Computed values

- amorphous InGaZnO4 (a-InGaZnO4), O atom (bonded to 2 In and 1 Ga; 2.60 Å from the defect) at an O vacancy holding two H (charge 0; as two H on metals; the missing O was bonded to 2 In and 1 Ga; nearest metals In at 2.0 Å, Ga at 2.0 Å, In at 2.9 Å, Ga at 3.6 Å and Ga at 3.9 Å): r²SCAN (remark: such values missed their lab check; a learned potential made the glass; includes a lasting rearrangement of the glass) ¹⁷O NMR quadrupolar coupling parameter C_Q 4.85 MHz, asymmetry parameter η of the electric field gradient tensor 0.09